First-principles data

## Ir5Ni3 (I-4m2, #119), -0.8% equibiaxial strain in (001)
HISS+SOC results
density of states within about 0.2 eV of the Fermi energy: 0.811 states/eV per atom

## Ca4Ni4Al (C2/m), -0.75% biaxial strain in the (010) plane
HISS results
density of states within about 0.2 eV of the Fermi energy: 0.351 states/eV per atom
total energy per atom referenced to zero strain: 0.819 meV/atom
direction-averaged in-plane stress σip (positive for tension): -0.812 GPa

## Sc4CoAg2Ga (R-3m, #166), in the unit cell of Sc4CoCu2Ga
r2SCAN meta-GGA results
density of states within about 0.2 eV of the Fermi energy: 0.594 states/eV per atom

## CoNi2Se4 (C2/m, #12), -0.5% equibiaxial strain in (010)
TM results
density of states within about 0.2 eV of the Fermi energy: 0.608 states/eV per atom

## Co4Ni3Pt (P2/m)
EAM (force field) results
mean atomic volume: 11.4 Å³ per atom

## InSn3 (I-42d, #122)
HSE06 hybrid DFT results
density of states within about 0.2 eV of the Fermi energy: 0.440 states/eV per atom

## SrIn2As2 (R-3m, #166)
r2SCAN meta-GGA results
mean atomic volume: 28.6 Å³ per atom

## Ti2TaCu6 (P6/mmm, #191), external pressure of 1.5 GPa
r2SCAN meta-GGA results
mean atomic volume: 13.1 Å³ per atom

## CuInBr4 (I-4, #82)
AM05 results
ΔEf: -0.72 eV per atom

## CsGaBr6 (P1, #1)
HSE06@PBE results
calculated Eg^dir: 3.498 eV

## BaMgAgGa (R3m, #160)
PET-OMAD-S (machine-learned potential) results
ΔEf: -0.25 eV per atom

## IrIn2 (Fddd, #70)
optB88-vdW results
density of states within about 0.4 eV of the Fermi energy: 0.571 states/eV per atom